First-principles data

r2SCAN predicts that SnHfTe3 (#70) has a modulus of elasticity in shear of 18 GPa and an E-modulus of 43 GPa.